Computed values

crystal  symmetry  method  remark  result
triclinic SrAg2SnSeS3  P1, triclinic  r²SCAN+rVV10 and r²SCAN  signs depend on the cell's orientation  piezoelectric coefficient d31 2.0 pC/N; piezoelectric coefficient d32 3.9 pC/N; piezoelectric coefficient d33 -6.9 pC/N; piezoelectric coefficient d34 -1.9 pC/N; piezoelectric coefficient d35 10.6 pC/N; piezoelectric coefficient d36 12.5 pC/N
monoclinic ZnInGaSe2S2  C2, monoclinic  r2SCAN meta-GGA  signs depend on the cell's orientation  piezoelectric coefficient d34 3.2 pC/N; piezoelectric coefficient d36 -2.3 pC/N
rhombohedral BiMg2ScO6  R3, rhombohedral  r2SCAN meta-GGA  signs depend on the cell's orientation  piezoelectric coefficient d11 0.0 pC/N; piezoelectric coefficient d14 -0.1 pC/N; piezoelectric coefficient d15 -1.9 pC/N; piezoelectric coefficient d22 -1.0 pC/N; piezoelectric coefficient d31 0.8 pC/N; piezoelectric coefficient d33 1.4 pC/N
orthorhombic RbBi(SCN)4  P21212, orthorhombic  r2SCAN meta-GGA  signs depend on the cell's orientation  piezoelectric coefficient d14 -15.4 pC/N; piezoelectric coefficient d25 -13.1 pC/N; piezoelectric coefficient d36 -3.4 pC/N
monoclinic Cd2OS  Cm, monoclinic  r2SCAN meta-GGA  signs depend on the cell's orientation  piezoelectric coefficient d31 8.0 pC/N; piezoelectric coefficient d32 -7.1 pC/N; piezoelectric coefficient d33 -3.9 pC/N; piezoelectric coefficient d35 -23.0 pC/N
Ba2GeS5  Cm  r²SCAN+rVV10 and r²SCAN  signs depend on the cell's orientation  piezoelectric coefficient d11 5.2 pC/N; piezoelectric coefficient d12 1.9 pC/N; piezoelectric coefficient d13 -1.4 pC/N; piezoelectric coefficient d15 4.7 pC/N; piezoelectric coefficient d24 27.0 pC/N; piezoelectric coefficient d26 -33.9 pC/N
Ni3B7O13I  F-43c  r²SCAN+U and HSE06  signs depend on the cell's orientation  piezoelectric coefficient d14 36.5 pC/N
tetragonal In2GeS  I-42d, tetragonal  r²SCAN+rVV10 and r²SCAN  signs depend on the cell's orientation  piezoelectric coefficient d14 5.6 pC/N; piezoelectric coefficient d36 2.7 pC/N